{"compound": "half-Heusler GdPdBi", "method": "r2SCAN+rVV10", "total magnetic moment per atom [Bohr magnetons per atom]": 0.0}
{"compound": "lithium lutetium magnesium selenide (LiLuMgSe₃)", "space_group": "R3m", "method": "r2SCAN+rVV10", "total magnetic moment per atom [Bohr magnetons per atom]": 0.0}